DFT results

Within DFT (r2SCAN), MnMg5Se6 [C2/m, no. 12] is found to have a rms displacement at 298 K (Mg, a) of 0.106 Å, a rms displacement at 298 K (Mg, b) of 0.106 Å, a rms displacement at 298 K (Mg, c) of 0.107 Å, a rms displacement at 298 K (Mn, a) of 0.108 Å, a rms displacement at 298 K (Mn, b) of 0.108 Å and a rms displacement at 298 K (Mn, c) of 0.109 Å. Tl3BSe3 [P21/m] was studied in r2SCAN+rVV10, where its rms displacement at 298 K (Tl, a) equals 0.200 Å, its rms displacement at 298 K (Tl, b) equals 0.187 Å, its rms displacement at 298 K (Tl, c) equals 0.188 Å, its rms displacement at 298 K (B, a) equals 0.156 Å, its rms displacement at 298 K (B, b) equals 0.144 Å and its rms displacement at 298 K (B, c) equals 0.143 Å. Within DFT (r2SCAN), Sn9TiO20 [C2/m, no. 12] is found to have a rms displacement at 298 K (O, a) of 0.067 Å, a rms displacement at 298 K (O, b) of 0.077 Å and a rms displacement at 298 K (O, c) of 0.076 Å. Ba2YB2O6Cl [P2_1/m, no. 11] was studied in DFT (r2SCAN), where its rms displacement at 298 K (Ba, a) equals 0.095 Å, its rms displacement at 298 K (Ba, b) equals 0.099 Å, its rms displacement at 298 K (Ba, c) equals 0.101 Å, its rms displacement at 298 K (Y, a) equals 0.069 Å, its rms displacement at 298 K (Y, b) equals 0.067 Å and its rms displacement at 298 K (Y, c) equals 0.082 Å. Bi2Se2S [R-3m, no. 166] was studied in r2SCAN+rVV10, where its rms displacement at 298 K (Bi, c) equals 0.123 Å, its rms displacement at 298 K (Bi, perpendicular to c) equals 0.104 Å, its rms displacement at 298 K (Se, c) equals 0.109 Å, its rms displacement at 298 K (Se, perpendicular to c) equals 0.107 Å, its rms displacement at 298 K (S, c) equals 0.113 Å and its rms displacement at 298 K (S, perpendicular to c) equals 0.112 Å. Within DFT (r2SCAN), γ-CaSO4 [P6_422, no. 181] is found to have a rms displacement at 298 K (Ca, c) of 0.087 Å, a rms displacement at 298 K (Ca, perpendicular to c) of 0.095 Å, a rms displacement at 298 K (S, c) of 0.073 Å, a rms displacement at 298 K (S, perpendicular to c) of 0.094 Å, a rms displacement at 298 K (O, c) of 0.102 Å and a rms displacement at 298 K (O, perpendicular to c) of 0.121 Å. La4N2S3 [C2/m, no. 12] was studied in r2SCAN+rVV10, where its rms displacement at 298 K (S, a) equals 0.096 Å, its rms displacement at 298 K (S, b) equals 0.087 Å and its rms displacement at 298 K (S, c) equals 0.093 Å. Within r2SCAN+U, NiBiB3O7 [Aem2, no. 39] is found to have a rms displacement at 298 K (B, a) of 0.060 Å, a rms displacement at 298 K (B, b) of 0.060 Å, a rms displacement at 298 K (B, c) of 0.062 Å, a rms displacement at 298 K (O, a) of 0.062 Å, a rms displacement at 298 K (O, b) of 0.063 Å and a rms displacement at 298 K (O, c) of 0.070 Å. C6H6N9Na3O3 [P-62c, no. 190] was studied in r2SCAN+rVV10, where its rms displacement at 298 K (Na, c) equals 0.131 Å, its rms displacement at 298 K (Na, perpendicular to c) equals 0.144 Å, its rms displacement at 298 K (C, c) equals 0.131 Å, its rms displacement at 298 K (C, perpendicular to c) equals 0.101 Å, its rms displacement at 298 K (O, c) equals 0.184 Å and its rms displacement at 298 K (O, perpendicular to c) equals 0.129 Å. Within DFT (r2SCAN), HfCa2S4 [Cmmm, no. 65] is found to have a rms displacement at 298 K (Ca, a) of 0.098 Å, a rms displacement at 298 K (Ca, b) of 0.105 Å, a rms displacement at 298 K (Ca, c) of 0.086 Å, a rms displacement at 298 K (Hf, a) of 0.100 Å, a rms displacement at 298 K (Hf, b) of 0.080 Å and a rms displacement at 298 K (Hf, c) of 0.081 Å. VTa2Mg2O8 [C2/c, no. 15] was studied in r2SCAN+U, where its rms displacement at 298 K (V, a) equals 0.067 Å, its rms displacement at 298 K (V, b) equals 0.067 Å, its rms displacement at 298 K (V, c) equals 0.067 Å, its rms displacement at 298 K (O, a) equals 0.079 Å, its rms displacement at 298 K (O, b) equals 0.076 Å and its rms displacement at 298 K (O, c) equals 0.075 Å. Within DFT (r2SCAN), SrMgSbF [P4/nmm] is found to have a rms displacement at 298 K (Sr, c) of 0.119 Å, a rms displacement at 298 K (Sr, perpendicular to c) of 0.105 Å, a rms displacement at 298 K (Mg, c) of 0.124 Å, a rms displacement at 298 K (Mg, perpendicular to c) of 0.099 Å, a rms displacement at 298 K (Sb, c) of 0.102 Å and a rms displacement at 298 K (Sb, perpendicular to c) of 0.097 Å. KNd(SO4)2 [P-1] was studied in DFT (r2SCAN), where its rms displacement at 298 K (S, a) equals 0.087 Å, its rms displacement at 298 K (S, b) equals 0.086 Å, its rms displacement at 298 K (S, c) equals 0.098 Å, its rms displacement at 298 K (O, a) equals 0.118 Å, its rms displacement at 298 K (O, b) equals 0.116 Å and its rms displacement at 298 K (O, c) equals 0.127 Å. CdMgTe2 [I-42d, no. 122] was studied in r2SCAN+rVV10, where its rms displacement at 298 K (Mg, c) equals 0.142 Å, its rms displacement at 298 K (Mg, perpendicular to c) equals 0.143 Å, its rms displacement at 298 K (Cd, c) equals 0.151 Å, its rms displacement at 298 K (Cd, perpendicular to c) equals 0.153 Å, its rms displacement at 298 K (Te, c) equals 0.130 Å and its rms displacement at 298 K (Te, perpendicular to c) equals 0.131 Å. Within DFT (r2SCAN), PdCu2O4 [P-1, no. 2] is found to have a rms displacement at 298 K (Cu, a) of 0.076 Å, a rms displacement at 298 K (Cu, b) of 0.069 Å, a rms displacement at 298 K (Cu, c) of 0.073 Å, a rms displacement at 298 K (Pd, a) of 0.057 Å, a rms displacement at 298 K (Pd, b) of 0.059 Å and a rms displacement at 298 K (Pd, c) of 0.056 Å. Within r2SCAN+rVV10, AcBrClF [R3m] is found to have a rms displacement at 298 K (F, c) of 0.207 Å and a rms displacement at 298 K (F, perpendicular to c) of 0.096 Å.